Computed values

Formula & Space group & Case & Functional & Remark & Work-function shift Δφ with respect to the clean surface [eV] \\
\hline
Ni & Fm-3m, No. 225 & Cd impurity on the (100) surface, unreconstructed vicinal (9 -1 1) surface, steps along [011], terrace width 11.0 Å, one Cd per 7.3 Å of step length, Cd substituting for a surface-layer Ni atom in the middle of the terrace & PBEsol & converged only to about 0.04 eV & -0.10 \\
Cu & Fm-3m, No. 225 & Sn impurity on the (111) surface, unreconstructed vicinal (332), close-packed B-type steps (triangular microfacet), terrace width 11.7 Å, one Sn per 7.6 Å of step length, Sn adatom at an hcp terrace site & PBEsol & converged only to about 0.04 eV & -0.14 \\